## NaSrCuS2 [P2/c]
HSE06 hybrid DFT results
calculated lowest direct bandgap: 3.91 eV
bandgap calculated with spin–orbit coupling (SOC): 3.38 eV

## Fe(CO3)(O2) [P1]
HSE06 hybrid DFT results
calculated lowest direct bandgap: 2.99 eV